Computed values

| formula | system | functional | remark | intensity-weighted ⟨ν̃_harm⟩ [1/cm] |
|---|---|---|---|---|
| SiO2(101) (α-cristobalite, 4.9 single silanols/nm²) | band of the Hf-O stretch of OH bonded to Hf (mixed with the bend of OH bonded to Hf; the 3rd highest in wavenumber of 3 such; 2 modes per cell) at the reacting site before the step Hf-O-H* + SiCl4 → Hf-O-SiCl3* + HCl (earlier: HfCl4 binds at O-H and loses Cl as HCl, then H2O replaces the grafted group's Cl with OH, releasing HCl (three times)), 1.6 nm² cell | DFT (PBEsol) | such values missed their lab check in r2SCAN+rVV10 | 532 |